formula; system; functional; result
HCOOH adsorbed on the clean, buckled-dimer Ge(100)-p(2×2) surface; adsorbed without dissociation, 0.78/nm²; r²SCAN+rVV10; "min. d(O–Ge), adsorbate O to surface Ge 2.09 angstrom; largest C-O bond length change upon adsorption -0.052 angstrom; largest O-H bond length change upon adsorption 0.040 angstrom; largest C-H bond length change upon adsorption 0.002 angstrom"
bare rutile GeO2(110) with atomic O adsorbed; coverage of 0.93 × 10¹⁴ cm⁻²; r²SCAN+rVV10; "min. d(O–Ge), adsorbate O to surface Ge 1.92 angstrom; shortest bond from adsorbed O to substrate O 1.48 angstrom"